Within r2SCAN+rVV10, a Si atom (bonded to O and 3 C) of intact adsorbed SiMe3(OMe) on HfO2(-111) (monoclinic, clean surface) (adsorption density 0.76 nm⁻²) is found to have a bond length Si-O of 1.70 Å, a shortest bond length Si-C of 1.85 Å, a longest bond length Si-C of 1.86 Å and a height above the adsorbate-free surface's top heavy atom of 2.4 Å.